Simulation summary

At the hybrid DFT (HSE06) level, Hf2TaC2N in Imm2 shows a formation energy of -1.21 eV/atom.

According to RPA@r2SCAN, MgNbOsAl in F-43m (remark: doubtful: it includes the strain energy of another functional's geometry) has a formation energy of -0.32 eV/atom.

According to DFT (r2SCAN), Ti5Ir4Al in P4/mmm has a formation energy of -0.79 eV/atom.

According to DFT (PBEsol), GaB2N2P in P3m1 has a formation energy of -0.40 eV/atom.

According to hybrid DFT (HSE06), Lu2SSe2 in C2/m (C2/m order) has a formation energy of -2.12 eV/atom.

According to hybrid DFT (HSE06), InAl3BAs5 in R3m (remark: doubtful: it includes the strain energy of another functional's geometry) has a formation energy of -0.30 eV/atom.

According to hybrid DFT (HSE06), Rb2ZnGeSe4 in P4/nbm has a formation energy of -0.91 eV/atom.

At the DFT (r2SCAN) level, VWAs2 in Pmc21 shows a formation energy of -0.30 eV/atom.

According to DFT-LDA, HfZrTiS3Se3 in Cm (remark: doubtful: it includes the strain energy of another functional's geometry) has a formation energy of -1.43 eV/atom.

At the BEEF-vdW level, Fe4Co2PdNi3 in Amm2 (remark: doubtful: it includes the strain energy of another functional's geometry) shows a formation energy of -0.01 eV/atom.

At the DFT (PBEsol) level, TiRu2Ni in P4/mmm shows a formation energy of -0.30 eV/atom.

At the DFT (PBEsol) level, EuAg4Sn in F-43m shows a formation energy of -0.29 eV/atom.